Computed values

r²SCAN gives diffusion of the pair of substitutional B and a vacancy on Si sites along the Σ5 (310)[001] symmetric tilt grain boundary in fluorite CoSi2 (remark: not checked against measurements) a segregation energy of the defect from the CoSi2 lattice interior (negative = trapped at the boundary) of -2.71 eV.